DFT results

[r2SCAN] Al_In with added H near the a-Al2O3/a-In3GaZn2O8 interface, at a depth of 0.1 Å in amorphous Al2O3 from interface 1 (remark: one site in one model; shallow levels aren't counted; includes a wider rearrangement of the stack): charge state stable throughout the band gap of amorphous In3GaZn2O8 = 1 e
[TASK] V_O near the a-HfO2/a-In3GaZn2O8 interface, a-HfO2 side, 3.4 Å from interface 1, site with 3 Hf nearest neighbors (remark: one site in one model; shallow levels aren't counted; the defect moves or rebonds away from this site; a lower structure may be missing): charge state stable throughout the band gap of amorphous In3GaZn2O8 = 2 e